An H atom (neighbours Zn at 1.70 Å (which has 3 O), In at 1.91 Å (5 O); nearest O at 2.71 and 2.74 Å) at an O vacancy holding one H (charge -1; as H on metal; the missing O was bonded to 1 In, 1 Ga and 1 Zn; nearest metals Zn at 2.0 Å, In at 2.1 Å, Ga at 2.2 Å, Ga at 2.6 Å and Ga at 2.9 Å) in InGaZnO4 in the amorphous phase was studied in LAK on r2SCAN geometries (remark: such values missed their lab check, which had only other elements; a learned potential made the glass; it may ionize in a larger cell; metals trap two of the electrons, and in HSE06 such forms are almost never as stable as charge +1), where its C_Q(²H) equals 0.067 MHz and its EFG asymmetry parameter η equals 0.18.